r2SCAN predicts that a N_Se center in ZnSe (charge -1, Td symmetry) has an average N–Zn bond length (4 bonds of the defect N, 64-site supercell, single k-point) of 1.968 Å and a total spin moment m_spin of 0 μB.